Computed values

HSE06 predicts that the N_S defect in beta-SnS (remark: By its imaginary polar vibration the perfect crystal would distort at 0 K, and these numbers are for the undistorted form) has a transition level above valence band (0/-1) of 0.00 eV and a transition level below conduction band (0/-1) of 0.56 eV. r²SCAN with HSE06 band edges gives the F_i defect in MgGaF5 (C2221, no. 20) a unpaired electrons (charge +1) of 0.00, a unpaired electrons (charge 0) of 1 and a unpaired electrons (charge -1) of 0.00.